GaAl2BN4 [I-42m, no. 121], -3% (001) biaxial strain by vdW-DF2 -> energy difference ΔE with respect to the unstrained lattice 20.88 meV atom⁻¹, average in-plane stress (tensile positive) -11.64 GPa
PtRh3 [Pm-3m, no. 221] by LDA -> electronic density of states near the Fermi level (within about 0.2 eV) 1.576 states/eV per atom, mean carrier speed at the Fermi energy 4.108 10⁵ m/s
Ga2AlN2As [P3m1, no. 156] by PET-MAD-S 1.6 (machine-learned potential) -> arithmetic mean of the Voigt and Reuss shear moduli 58.71 GPa, Young's modulus (Voigt–Reuss–Hill average) 153.4 GPa, elastic tensor component C11 197.4 GPa, elastic tensor component C12 89.19 GPa, elastic tensor component C13 93.52 GPa, elastic tensor component C33 245.7 GPa
Ga4PAs2Sb [I-4], -3% uniaxial strain along [110], other dimensions held by LC-ωPBE (remark: without LO-TO splitting) -> highest phonon wavenumber at q = 0 (without LO–TO splitting) 399 cm-1
ordered In0.25Ga0.25Al0.5N [I-42m, no. 121], +2.4% (001) biaxial strain, out-of-plane dimension fixed by PET-OMat-S (machine-learned potential) -> energy difference ΔE with respect to the unstrained lattice 15.53 meV atom⁻¹, average in-plane stress (tensile positive) 8.130 GPa
Na2CaHfTe4 [P2/m], -0.8% biaxial strain in the (001) plane by PBEsol -> cell volume per atom 29.3 Å³/atom
ZnSiN2 [P3m1, no. 156], +1.5% axial strain in the [11-20] direction by HSE06 -> calculated bandgap 1.98 eV
BaYSe2F [P4/mmm, no. 123], -3% (001) biaxial strain by r2SCAN -> frequency of the lowest Γ-point optical mode (negative values denote imaginary frequencies) 43.73 cm-1, mean electronic dielectric constant ε_∞ 5.146, orientationally averaged refractive index in the long-wavelength limit 2.268, birefringence (n_e − n_o) -0.326
Eu4PtPd [C2/m, no. 12] by PBEsol -> ρ 7.851 g/cc, average nearest-neighbor distance 2.863 Å, a 14.80 Å, unit cell dimension b 4.144 Å, unit-cell parameter c 7.171 Å, β (conventional cell) 119.0 degrees
ilmenite-type LiNbO3 [R-3, no. 148], +1% (0001) biaxial strain, out-of-plane dimension fixed by M11-L -> calculated minimum direct band gap 4.355 eV; vs observed: unstrained LiNbO3 (R3c): smallest direct gap = 3.9 eV (single crystal, 298 K, direct transition)
ordered Hf0.5Zr0.25Ti0.25N [P3m1, no. 156] by PBEsol -> electronic density of states near the Fermi level (within about 0.2 eV) 0.281 states/eV per atom, arithmetic mean of the Voigt and Reuss shear moduli 159.8 GPa, Young's modulus (Voigt–Reuss–Hill average) 401.2 GPa, elastic tensor component C11 529.6 GPa, elastic tensor component C12 151.4 GPa, elastic tensor component C13 130.3 GPa
C15 TiCr2 by OFR2 -> heat of formation -0.09 eV atom⁻¹
CaVSb2 [R3m, no. 160] by PBEsol (remark: doubtful: it relaxed to a cell whose proportions differ from the given one's by over 8%) -> heat of formation -0.34 eV atom⁻¹
GaSnSe3 [P-31m, no. 162] by LDA (VWN) -> electronic density of states near the Fermi level (within about 0.2 eV) 0.093 states/eV per atom
La2Pd2GeAs [P-6m2], at 4 GPa by r2SCAN -> cell volume per atom 21.9 Å³/atom
BeCd3S2Te2 [Fmm2, no. 42] by PBEsol -> effective mass of electrons 0.13 m_e
B5Bi2As2Sb [R3m, no. 160], -1% (0001) biaxial strain by PBEsol -> cell volume per atom 16.7 Å³/atom
Ca2Y2AgAuTe6 [Amm2, no. 38] by PBEsol -> cell volume per atom 28.1 Å³/atom
Sn4AsSbBr2 [P2/m, no. 10] by PBEsol (remark: without LO-TO splitting) -> highest phonon wavenumber at q = 0 (without LO–TO splitting) 148 cm-1
Hf3S3SeTe2 [P31m], +3.38% shear strain between [11-20] and [0001] by r²SCAN+D3(BJ) -> frequency of the lowest Γ-point optical mode (negative values denote imaginary frequencies) 62.10 cm-1
SrCuPdGa2 [I-4m2, no. 119] by HSE06 (remark: doubtful: it includes the strain energy of another functional's geometry) -> heat of formation -0.53 eV atom⁻¹
Mg2AsP7 [P1] by r2SCAN -> heat of formation -0.38 eV atom⁻¹
YZnSn2 [P4/nmm], -0.5% biaxial strain in the (001) plane by MACE-MPA-0 (machine-learned potential) -> cell volume per atom 23.4 Å³/atom
Hg4SSe2Te [Cmmm], on the lattice of Eu4SSe2Te by r2SCAN -> electronic density of states near the Fermi level (within about 0.2 eV) 0.667 states/eV per atom